* Mg$_9$LaRh$_3$ [P-1], neutral Rh$_{Mg}$ center (next to 8 Mg and 2 Rh), periodic cell with 26 atoms: r2SCAN meta-GGA average outward displacement of the defect's nearest neighbors -0.099 Å, maximum atomic displacement in the host lattice 0.198 Å
* GeSi$_4$O$_{10}$ [F222], neutral V$_{O}$ center (site 3 of 3), periodic cell with 30 atoms: HSE06 hybrid DFT average outward displacement of the defect's nearest neighbors -0.302 Å, maximum atomic displacement in the host lattice 0.302 Å
* Y2Sc2In3N7 [C2/m], neutral Y vacancy, 42-atom cell: r2SCAN meta-GGA average outward displacement of the defect's nearest neighbors 0.169 Å, maximum atomic displacement in the host lattice 0.189 Å
* MgCd$_5$S$_2$Se$_4$ [R3], neutral V$_{Cd}$ center (next to 4 Se), periodic cell with 24 atoms: r2SCAN meta-GGA average outward displacement of the defect's nearest neighbors -0.158 Å, maximum atomic displacement in the host lattice 0.225 Å
* Hf$_4$S$_3$Se$_4$Te [Pm], neutral Se$_{S}$ center (site 3 of 3), periodic cell with 24 atoms: r²SCAN+D3(BJ) average outward displacement of the defect's nearest neighbors 0.030 Å, maximum atomic displacement in the host lattice 0.039 Å
* Cd$_2$HgSe$_2$Te [Cm], neutral V$_{Te}$ center, periodic cell with 36 atoms: HSE06 hybrid DFT average outward displacement of the defect's nearest neighbors -0.221 Å, maximum atomic displacement in the host lattice 1.988 Å
* In5GaP5Sb [Pmm2], neutral P vacancy (site 4 of 5), 24-atom cell: r2SCAN meta-GGA average outward displacement of the defect's nearest neighbors -0.099 Å, maximum atomic displacement in the host lattice 0.753 Å
* ZrCoNiZn [F-43m], neutral Ni$_{Co}$ center, periodic cell with 32 atoms: GGA-PBEsol average outward displacement of the defect's nearest neighbors 0.005 Å, maximum atomic displacement in the host lattice 0.009 Å
* SnGeSi$_2$O$_8$ [P-4], neutral V$_{Si}$ center, periodic cell with 48 atoms: r2SCAN meta-GGA average outward displacement of the defect's nearest neighbors -0.200 Å, maximum atomic displacement in the host lattice 0.735 Å
* Zr3W3N4 [C2], neutral N vacancy (site 1 of 2), 30-atom cell: r2SCAN meta-GGA average outward displacement of the defect's nearest neighbors -0.008 Å, maximum atomic displacement in the host lattice 0.169 Å
* ScGaAl$_2$N$_4$ [Cmmm], neutral Al$_{Ga}$ center, periodic cell with 32 atoms: r2SCAN meta-GGA average outward displacement of the defect's nearest neighbors -0.038 Å, maximum atomic displacement in the host lattice 0.039 Å
* Y3CuO [Cmcm], neutral Cu vacancy, 30-atom cell: r2SCAN meta-GGA average outward displacement of the defect's nearest neighbors -0.013 Å, maximum atomic displacement in the host lattice 0.057 Å
* BaAgAl$_3$ [I4mm], neutral V$_{Ba}$ center, periodic cell with 25 atoms: r2SCAN meta-GGA average outward displacement of the defect's nearest neighbors -0.031 Å, maximum atomic displacement in the host lattice 0.082 Å
* Mg$_4$Pd$_3$In [P4/mmm], neutral Mg$_{In}$ center, periodic cell with 32 atoms: r2SCAN meta-GGA average outward displacement of the defect's nearest neighbors -0.016 Å, maximum atomic displacement in the host lattice 0.051 Å
* Y$_8$As$_3$Te$_4$Se [R-3m], neutral V$_{Y}$ center (next to 3 As and 3 Te), periodic cell with 32 atoms: r2SCAN meta-GGA average outward displacement of the defect's nearest neighbors -0.009 Å, maximum atomic displacement in the host lattice 0.100 Å
* Pd$_5$Au$_2$Cu [Pbam], neutral V$_{Pd}$ center (site 3 of 3), periodic cell with 32 atoms: r2SCAN meta-GGA average outward displacement of the defect's nearest neighbors -0.036 Å, maximum atomic displacement in the host lattice 0.111 Å
* VMo$_5$Ge$_2$ [P-4m2], neutral Vac$_{V}$ center, periodic cell with 32 atoms: r2SCAN meta-GGA average outward displacement of the defect's nearest neighbors -0.020 Å, maximum atomic displacement in the host lattice 0.090 Å
* MgScAu$_2$ [P6$_3$/mmc], neutral V$_{Mg}$ center, periodic cell with 32 atoms: r2SCAN meta-GGA average outward displacement of the defect's nearest neighbors -0.051 Å, maximum atomic displacement in the host lattice 0.060 Å
* ZnGaBi [F-43m], neutral V$_{Zn}$ center, periodic cell with 24 atoms: r2SCAN meta-GGA average outward displacement of the defect's nearest neighbors -0.119 Å, maximum atomic displacement in the host lattice 0.215 Å
* TaNb$_5$As$_2$P$_4$ [Cm], neutral V$_{Nb}$ center (site 3 of 5), periodic cell with 36 atoms: r2SCAN meta-GGA average outward displacement of the defect's nearest neighbors -0.013 Å, maximum atomic displacement in the host lattice 0.069 Å
* In$_2$PAs [P1], neutral P$_{As}$ center (site 2 of 2), periodic cell with 32 atoms: r2SCAN meta-GGA average outward displacement of the defect's nearest neighbors -0.061 Å, maximum atomic displacement in the host lattice 0.064 Å
* Ba$_2$ZrCrO$_6$ [I4/mmm], neutral V$_{Ba}$ center, periodic cell with 30 atoms: r2SCAN meta-GGA average outward displacement of the defect's nearest neighbors 0.031 Å, maximum atomic displacement in the host lattice 0.152 Å
* Mg$_2$TaPd$_9$ [P4/mmm], neutral V$_{Pd}$ center (site 4 of 4), periodic cell with 24 atoms: r2SCAN meta-GGA average outward displacement of the defect's nearest neighbors -0.036 Å, maximum atomic displacement in the host lattice 0.147 Å
* Pb$_7$Se$_2$Te$_5$ [P-1], neutral Se$_{Te}$ center (site 1 of 3), periodic cell with 28 atoms: GGA-PBEsol average outward displacement of the defect's nearest neighbors -0.099 Å, maximum atomic displacement in the host lattice 0.114 Å
* LiAg$_2$SbS$_4$ [I-4], neutral V$_{Ag}$ center (site 2 of 2), periodic cell with 32 atoms: r2SCAN meta-GGA average outward displacement of the defect's nearest neighbors -0.116 Å, maximum atomic displacement in the host lattice 0.123 Å
* Ba2CuWO6 [I4/mmm], neutral Ba vacancy, 30-atom cell: r2SCAN meta-GGA average outward displacement of the defect's nearest neighbors -0.008 Å, maximum atomic displacement in the host lattice 0.338 Å
* FePd3 [I4/mmm], neutral Fe vacancy, 32-atom cell: GGA-PBEsol average outward displacement of the defect's nearest neighbors -0.004 Å, maximum atomic displacement in the host lattice 0.009 Å
* InAl$_4$As$_3$Sb$_2$ [Cm], neutral As$_{Al}$ center (next to 2 As and 2 Sb), periodic cell with 30 atoms: r2SCAN meta-GGA average outward displacement of the defect's nearest neighbors 0.132 Å, maximum atomic displacement in the host lattice 0.227 Å
* Ta5Nb3C8 [P4/mmm], neutral C vacancy (site 4 of 4), 32-atom cell: r2SCAN meta-GGA average outward displacement of the defect's nearest neighbors 0.071 Å, maximum atomic displacement in the host lattice 0.072 Å
* Ga$_2$Al$_3$BN$_6$ [R3], neutral V$_{B}$ center, periodic cell with 48 atoms: HSE06 hybrid DFT average outward displacement of the defect's nearest neighbors 0.348 Å, maximum atomic displacement in the host lattice 0.390 Å
* Ca$_2$AlNbO$_6$ [P2$_1$/c], neutral V$_{Nb}$ center, periodic cell with 40 atoms: r2SCAN meta-GGA average outward displacement of the defect's nearest neighbors 0.147 Å, maximum atomic displacement in the host lattice 0.365 Å
* MgHf$_2$Pd$_9$ [P4/mmm], neutral V$_{Pd}$ center (site 3 of 4), periodic cell with 24 atoms: r2SCAN meta-GGA average outward displacement of the defect's nearest neighbors -0.037 Å, maximum atomic displacement in the host lattice 0.064 Å